Calculated properties

1. BaSr2InGaSn2 in #44: MS0 (remark: doubtful: it includes the strain energy of another functional's geometry) enthalpy of mixing ΔH_mix from the Imm2 end members Ba3InGaSn2 and Sr3InGaSn2 9.821 meV per atom